DFT results

formula, space group, system, functional, calculated band gap [eV]
tetragonal K2NaNbO4(100) surface, #82, film 14.3 angstroms in thickness, BEEF-vdW, 2.94
tetragonal Hf5MnRh4, #123, -, hybrid DFT (HSE06), 0.00
trigonal TaTi2C3, #164, -, HSEsol, 0.00
monoclinic Zr2TiS6, #12, "freestanding sheet, 1 monolayer", vdW-DF-cx, 0.55
hexagonal FePt5(10-10) surface, #189, film 4.1 angstroms in thickness, hybrid DFT (HSE06), 0.00
orthorhombic MgHgTe2(100) surface, #31, film 4.6 angstroms in thickness, DFT (PBEsol), 1.94
trigonal K2SiH6, -, -, MS1, 2.48
monoclinic Ba3Ag2Sn2(010) surface, #12, film 9.9 angstroms in thickness, hybrid DFT (HSE06), 0.00